Calculated properties

Compound & Symmetry & Case & Method & Remark & Result \\
\hline
Pt3Cu5 & R-3m & Co substituting for Pt, 1 in 12 & r²SCAN & - & cell parameter a 5.354 Å; lattice parameter c 12.68 Å; average distance from the dopant site to its 12 nearest neighbors 2.610 Å; relative change in volume per atom -0.977 % \\
Ga2AlB2As5 & Cm & (010)-oriented surface, 5.6 Å film & r²SCAN & - & ionization potential (IP) 5.38 eV \\
Pb4SnS3Se2 & Imm2 & (100)-oriented surface, 8.4 Å film & HSE06 & - & theoretical direct gap E_g,dir 1.763 eV \\
anti-ThCr2Si2-type La2BiO2 & - & Ca_La, 1 in 10 & LDA & - & substitution energy E_sub 1.22 eV \\
Ag4Cu intermetallic & P4/nmm & - & PBEsol & - & atomic volume 15.6 Å³/atom \\
In3Ga3N4As2 & Cm & neutral In_Ga (next to 4 N), 36-atom cell, from the pure elements & PET-OMAD-S (machine-learned potential) & - & E_form -0.01 eV \\
WAl12 intermetallic & Im-3 & Pb_Al, 1 in 24 & HSE06 & - & electronic DOS in a window of about ±0.4 eV centered on the Fermi energy 0.253 states/eV per atom \\
Ni2BiSbO8 & Imm2 & - & PBEsol & - & formation energy per atom -0.95 eV per atom \\
zinc cadmium selenide (Zn8CdSe9) & Cm & middle pair & rVV10+U & doubtful: it includes the strain energy of another functional's geometry & energy of the pair relative to the two isolated defects -0.057 eV \\
LuOBr & R-3m & 2D slab, 2 layers & r2SCAN+D3(BJ) & - & conduction-band effective mass 0.88 mₑ \\
hafnium chromium phosphide (HfCrP) & Pnma & (001)-oriented surface, 11.2 Å film & PBEsol+DMFT & - & largest persistent d-electron local moment in the paramagnet 0.821 Bohr magnetons; instantaneous d-shell moment (maximum over sites) 2.099 Bohr magnetons; effective mass enhancement 1.506 \\
Y4MnGe8 & Pmm2 & - & r²SCAN & - & electronic DOS in a window of about ±0.4 eV centered on the Fermi energy 0.393 states/eV per atom; spin polarization P close to the Fermi level -18.60 %; maximum site-projected spin moment 3.445 Bohr magnetons \\
Sc5Pt4Ga intermetallic & P4/mmm & (110)-oriented surface, 7.0 Å film & PET-MAD-S 1.6 (machine-learned potential) & - & E_surf 1.18 J/m2 \\
MgRuGa intermetallic & Amm2 & (100)-oriented surface, 10.5 Å film & LDA & - & electronic DOS in a window of about ±0.2 eV centered on the Fermi energy 0.577 states/eV per atom \\
zirconium titanium copper silicide (ZrTiCu2Si4) & P4mm & neutral Vac_Si (next to 4 Si, 2 Ti and 2 Zr), 32-atom cell & HSE12s & - & electronic DOS in a window of about ±0.4 eV centered on the Fermi energy 0.349 states/eV per atom \\
Ga6P3As2Sb & Cm & neutral As vacancy (site 1 of 2), 36-atom cell, from the pure elements & mBEEF & doubtful: it includes the strain energy of another functional's geometry & E_form 2.99 eV \\
Ge2PtS2Te2 & - & neutral Ge vacancy in a sheet, 35-atom cell & r2SCAN+D3(BJ)-ATM & - & net spin magnetization integrated over the cell 0.000 Bohr magnetons; maximum site-projected spin moment 0.000 Bohr magnetons \\
platinum nickel silicide (Pt2NiSi4) & R-3m & - & HSE06 & doubtful: it includes the strain energy of another functional's geometry & formation energy per atom -0.52 eV per atom \\
YPdSn intermetallic & P31m & Ni_Pd (next to 6 Sn and 3 Y), 1 in 9 & HSE06 & - & substitution energy E_sub 0.87 eV \\
ScSbSe2Te & P1 & - & r2SCAN+D3(BJ) & - & theoretical largest gap near E_F 0.912 eV; theoretical energy of the lowest unoccupied state relative to the highest occupied state 0.912 eV \\
Y5Ir4In intermetallic & P4/mmm & (110)-oriented surface, 4.7 Å film & HSE06 & doubtful & electronic DOS in a window of about ±0.2 eV centered on the Fermi energy 0.365 states/eV per atom \\
Zr4NiCu intermetallic & P4/mcc & (101)-oriented surface, 6.0 Å film & HISS+SOC & - & WF 3.49 eV \\
lanthanum indium oxide (La4In2O) & I4/mmm & - & r2SCAN+D3(BJ) & - & formation energy per atom -1.25 eV per atom \\
strontium manganese bismuth oxide (Sr2MnBiO6) & C2/m & - & HSE06 & - & maximum site-projected spin moment 3.241 Bohr magnetons \\
lithium palladium bromide (Li2PdBr6) & P-31m & 2D slab, 3 layers & HSE06+D3 & - & theoretical E_gap 2.23 eV \\
potassium indium telluride (KInTe2) & I4/mcm & neutral Vac_K, 32-atom cell & HSE12 & - & theoretical largest gap near E_F 1.755 eV; maximum site-projected spin moment 0.051 Bohr magnetons \\
Co2FeAl & Fm-3m & Si substituting for Al, 1 in 8 & r²SCAN & - & substitution energy E_sub -0.40 eV \\
K6Pt3Ge2C16N18 & P1 & far pair & N12 & doubtful & theoretical largest gap near E_F 0.984 eV \\
platinum selenide (Pt3Se4) & R-3m & P_Se (site 2 of 2), 1 in 16 & PET-MAD-S 1.6 (machine-learned potential) & doubtful: it includes the strain energy of another functional's geometry & substitution energy E_sub 0.02 eV \\
lanthanum indium nitride (La6In2N) & - & film with its surfaces parallel to the (111) planes, about 12 Å thick (on the ordered crystal's own axes), with Ga for the outermost In & mTASK & - & WF 2.16 eV \\
Hf4GeSi & P4/mcc & (101)-oriented surface, 6.1 Å film & r²SCAN & - & electronic DOS in a window of about ±0.2 eV centered on the Fermi energy 0.747 states/eV per atom \\
TaNbW2 intermetallic & Fm-3m & (110)-oriented surface, 6.8 Å film & HISS & - & theoretical E_gap 0.00 eV \\